| Formula | Case | Functional | Largest angle subtended at Si by two Cl atoms [°] |
|---|---|---|---|
| gaseous Si(CF3)Cl3⁻ | doublet, anion of: trichloro(trifluoromethyl)silane | ωB97X-D3(BJ) | 157 |
| gaseous Si(vinyl)Cl3⁻ | doublet, anion of: trichloro(vinyl)silane | ωB97X-D3(BJ) | 158 |